Computed values

| crystal | system | functional | remark | dissociation energy D_0 [eV] |
|---|---|---|---|---|
| unimolecular gas-phase decomposition of the rearranged CCl2Br2 monocation to CCl2Br⁺ + Br | - | ωB97M-V//ωB97X-D3(BJ) | not checked against measurements; the ion is at best metastable | -0.06 |
| the gas-phase dissociation SnBrI3⁺ → SnBrI2⁺ + I | - | ωB97M-V//ωB97X-D3(BJ) | not checked against measurements | 0.79 |
| gas-phase dissociation CF3CH=CHF⁺ → CF3⁺ + CHF=CH | parent molecule: (E)-1,3,3,3-tetrafluoropropene | ωB97M-V//ωB97X-D3(BJ) | not checked against measurements | 3.07 |
| bond cleavage in isolated RhI(CO)3⁻ giving RhI(CO)2⁻ + CO | - | ωB97M-V//ωB97X-D3(BJ) | not checked against measurements | 0.67 |